DFT results

1. MoWPt₄NiSi₅ [No. 6]: DFT (r2SCAN) average distance d_avg from Mo to the 7 nearest atoms 2.554 angstrom, average distance d_avg from W to the 7 nearest atoms 2.538 angstrom